Within r2SCAN+rVV10, a surface Ir atom (bonded to 9 Ir, and to Cl of the adsorbate; 0.1 Å above the adsorbate-free surface's top heavy atom; one of 4 alike) beside intact adsorbed WCl6 on uncovered (111) face of iridium (areal coverage of 0.98 per square nanometer) (remark: at best metastable, as a reacted form is lower) is found to have a minimum Ir–Ir bond length of 2.69 Å, an upper end of the Ir–Ir bond-length range of 2.77 Å and an Ir–Cl bond length to the adsorbate of 2.42 Å.